Simulation summary

At the r²SCAN level, NiWO4 [P2/c] (+2% biaxial strain in the (010) plane, other dimensions held) shows an average nearest-neighbour interatomic distance of 1.898 angstrom, a smallest first-neighbour distance of oxygen of 1.819 angstrom and a longest center-to-vertex distance in the O coordination polyhedron of 2.132 angstrom.
According to PBEsol, Ni₁₁Si₅ [Pm3̄m, no. 221] has a lowest optical-branch frequency at the BZ center (negative for an imaginary mode) of -86.30 cm-1.
At the MACE-MPA-0 (machine-learned potential) level, Na₂O₆SeZr [R3̄, no. 148] shows an atomic volume of 12 A^3/atom.
According to PET-OMat-S (machine-learned potential), Br₂Cl₄Cs₂Hf [C2/m, no. 12] (remark: without LO-TO splitting) has a top zone-centre optical mode of 297 cm-1.
According to PET-OMat-S (machine-learned potential), GdNiP₂ [P4/nmm, no. 129] (remark: without LO-TO splitting) has a top zone-centre optical mode of 333 cm-1.
At the PBEsol level, Ag₂BeGeSTe₃ [P1, no. 1] shows an absorption edge at α = 10 μm⁻¹ of 1.196 eV, a reflectivity at 589 nm of 28.86 %, a refractive index at 589 nm of 2.998, an extinction coefficient at 589 nm of 0.934, a refractive index at 193 nm of 1.572 and an extinction coefficient at 193 nm of 2.010.
At the r²SCAN level, Rh₄Ru [R3̄m, no. 166] shows a D(E) averaged from about 0.2 eV below to about 0.2 eV above EF of 1.151 states/eV per atom.
At the r2SCAN+D3(BJ) level, C₄H₁₂CdI₂N₄S₄ [Fdd2, no. 43] shows a computed electronic band gap of 2.7 eV.
According to PBEsol, Al₂As₅B₂Ga [R3m, no. 160] has an absorption edge at α = 10 μm⁻¹ of 2.211 eV, a reflectivity at 589 nm of 36.80 %, a refractive index at 589 nm of 4.047, an extinction coefficient at 589 nm of 0.376, a refractive index at 193 nm of 1.332 and an extinction coefficient at 193 nm of 2.808.
According to PBEsol, MnPd₄Sc₅ [P4/mmm, no. 123] (magnetic moments reversed on every other (100) plane) has a D(E) averaged from about 0.4 eV below to about 0.4 eV above EF of 0.831 states/eV per atom.
At the r²SCAN level, AuNaS [P6₃/mmc, no. 194] shows a computed electronic band gap of 0.0 eV.
At the r²SCAN level, Hf₂O₈TiZr [P4̄2m, no. 111] ((001) in-plane biaxial strain of +0.5%) shows a strain energy per atom of 0.608 meV per atom and a half-trace of the in-plane stress tensor (compression negative) of 2.345 GPa.
According to LDA, Cl₂F₆Fe [R3̄, no. 148] has a spin polarization ratio near the Fermi energy of 92.00 % and a maximum local spin moment of 2.152 Bohr magnetons.
At the evGW0@PBEsol level, W2Mo2SeTe7 [P3m1] (-1% uniaxial strain along [1-100]) shows a computed electronic band gap of 1.0 eV.
At the r²SCAN level, La4PdPt3Si4 [P1] (Cm order) shows an atomic volume of 22 A^3/atom.
At the PBEsol+DMFT level, CCoGeSc [Pmc2₁, no. 26] shows a largest paramagnetic-state d-shell local moment at long times of 0.168 Bohr magnetons, a largest instantaneous d-shell magnetic moment of 1.418 Bohr magnetons and a quasiparticle mass enhancement factor m*/mb of 1.206.
According to HSE06, CsKPbZn [Ama2, no. 40] (in the unit cell of CsKCdPb) has a computed electronic band gap of 0.3 eV.
At the PBEsol level, Se₄Ti₅ [I4/m, no. 87] shows a D(E) averaged from about 0.2 eV below to about 0.2 eV above EF of 0.721 states/eV per atom.
According to SevenNet-0 (machine-learned potential), Ga₄Mn₅Zn [P4/mmm, no. 123] has a G_Hill of 39.09 GPa, a VRH Young's modulus of 103.8 GPa, a C11 of 150.6 GPa, a C12 of 62.87 GPa, a C13 of 86.16 GPa and a C33 of 135.2 GPa.
According to PBEsol, Fe₃Ni₂Pt [P3m1, no. 156] (in the unit cell of Ru₃PtNi₂) (remark: doubtful) has a MAE per atom (> 0 for easy axis) of 0.079 meV per atom and a magnetocrystalline anisotropy energy density (positive for an easy axis) of 0.987 MJ/m³.
At the HSE06 level, IrMo₈Nb₄Rh₃ [Cm, no. 8] ((001) in-plane biaxial strain of +3%) shows a computed electronic band gap of 0.0 eV.
At the PBEsol level, AsBi₂NNi₆ [Fm3̄m, no. 225] shows an atomic volume of 14 A^3/atom.
At the SevenNet-0 (machine-learned potential) level, VMo3 [Fm-3m] (at 5 GPa) shows a K0 of 282 GPa.
According to rev-vdW-DF2, Au₃InSn₃ [R3̄, no. 148] has a D(E) averaged from about 0.4 eV below to about 0.4 eV above EF of 0.423 states/eV per atom.